First-principles data

Crystal, Space group, Case, Method, Remark, Result
TaSn2TiS8, -, two-dimensional (2D) nanosheet, DFT-HSE06, doubtful, work function 5.75 eV
TiVMoCo, P4mm, "(110) surface, 6.4 Å film", DFT-HSE06, doubtful: it includes the strain energy of another functional's geometry, surface energy 2.64 J/m²
Ti2Au, I4/mmm, -, r2SCAN-L, -, volume 17.1 Å³ per atom
Mo5Se8Te2, -, "neutral Te vacancy (V_Te) (site 2 of 2) in a sheet, 30-atom supercell", HSE06@PBE, -, computed widest gap near the Fermi level 1.242 eV; computed gap between filled and empty levels 1.242 eV